## COH* on Al/Cu-terminated η2-CuAl(001), Miller indices in the b < c < a setting
rev-vdW-DF2 results
smallest bond length between C of the adsorbate and Al of the surface: 1.99 Å
smallest bond length between C of the adsorbate and Cu of the surface: 2.18 Å
smallest bond length between O of the adsorbate and Al of the surface: 1.97 Å
C–O bond length in the adsorbate: 1.56 Å
O–H bond length in the adsorbate: 0.98 Å